Crystal & Functional & Shortest nearest-neighbor distance across the interface [angstrom] & Interface dipole Δ [eV] \\
\hline
cubic NbN(100)/AlGaAs$_{2}$(112) [zincblende (110)] interface & r²SCAN+rVV10 & 2.68 & -1.78 \\